GaAl$_5$As$_3$Sb$_3$ (space group Pm), neutral vacancy on the Sb sublattice ($\mathrm{V_{Sb}}$) (site 3 of 3), 24 atoms/cell by MS2 (remark: doubtful) -> net spin magnetisation per cell 0.333 μ_B, largest local magnetic moment (spin contribution) 0.031 μ_B
zinc metasilicate (space group Ibam), substitutional Be impurity at the Si site ($\mathrm{Be_{Si}}$), 1-in-8 replacement by GGA-PBEsol -> net spin magnetisation per cell 2 μ_B, largest local magnetic moment (spin contribution) 0.394 μ_B
cesium calcium iodide (space group Cmcm), substitutional Te impurity at the I site ($\mathrm{Te_{I}}$) (5-fold site), 1-in-18 replacement by r2SCAN meta-GGA -> net spin magnetisation per cell 1 μ_B, largest local magnetic moment (spin contribution) 0.644 μ_B
BaCdOSe (space group P6$_3$mc), substitutional In impurity at the Cd site ($\mathrm{In_{Cd}}$), 1-in-8 replacement by HSE06 hybrid DFT (remark: doubtful) -> net spin magnetisation per cell 0.000 μ_B, largest local magnetic moment (spin contribution) 0.000 μ_B
6H-SiC (space group P63mc), Nb substituting for Si (site 2 of 3), 1 in 24 by GGA-PBEsol (remark: doubtful) -> net spin magnetisation per cell 0.125 μ_B, largest local magnetic moment (spin contribution) 0.049 μ_B
LaOH (space group F-43m), F substituting for O, 1 in 8 by GGA-PBEsol (remark: doubtful: the moment doesn't fit the electron count, so bands are partly filled on this k-mesh) -> net spin magnetisation per cell 0.554 μ_B, largest local magnetic moment (spin contribution) 0.019 μ_B
W$_3$MoS$_7$Se (space group Pm), neutral W interstitial ($\mathrm{W_{i}}$), 24 atoms/cell by rVV10 (remark: doubtful) -> net spin magnetisation per cell 0.308 μ_B, largest local magnetic moment (spin contribution) 0.079 μ_B
cotunnite (lead chloride), substitutional Ga impurity at the Pb site ($\mathrm{Ga_{Pb}}$), 1-in-8 replacement by r2SCAN meta-GGA -> net spin magnetisation per cell 1 μ_B, largest local magnetic moment (spin contribution) 0.276 μ_B
Mg$_2$SeTe (space group Cm), substitutional Ga impurity at the Mg site ($\mathrm{Ga_{Mg}}$) (site 4 of 4), 1-in-16 replacement by DFT-LDA (remark: doubtful: the moment doesn't fit the electron count, so bands are partly filled on this k-mesh) -> net spin magnetisation per cell 0.883 μ_B, largest local magnetic moment (spin contribution) 0.287 μ_B
HfSnO$_4$ (space group Pmmm), substitutional La impurity at the Hf site ($\mathrm{La_{Hf}}$) (site 2 of 2), 1-in-4 replacement by r2SCAN meta-GGA (remark: doubtful: the moment doesn't fit the electron count, so bands are partly filled on this k-mesh) -> net spin magnetisation per cell 0.814 μ_B, largest local magnetic moment (spin contribution) 0.146 μ_B
Ga$_4$AlAsSb$_4$ (space group Imm2), neutral Al-on-Sb antisite ($\mathrm{Al_{Sb}}$) (site 1 of 4), 30 atoms/cell by r²SCAN+rVV10 (remark: doubtful: the moment doesn't fit the electron count, so bands are partly filled on this k-mesh) -> net spin magnetisation per cell 0.638 μ_B, largest local magnetic moment (spin contribution) 0.088 μ_B
Mn2Sn3O8 (space group C2/m), P substituting for O (next to 3 Sn), 1 in 16 by r²SCAN+rVV10 -> net spin magnetisation per cell 19 μ_B, largest local magnetic moment (spin contribution) 4.289 μ_B